With r2SCAN, we obtain for Mg at the Σ11 (332)[11̄0] symmetric tilt grain boundary of fcc Cu (1.20 nm² per solute atom) (remark: this method missed its lab check) a segregation energy at the most stable site, relative to a substitutional site in bulk Cu (negative = favorable segregation) of -0.48 eV.